Simulation summary

[BEEF-vdW] In6GaAsP2Sb4 [Cm] (remark: doubtful: it includes the strain energy of another functional's geometry): ΔH_mix relative to In₆GaAs₃Sb₄ (Cm) and In₆GaP₃Sb₄ (Cm) = -2.498 meV per atom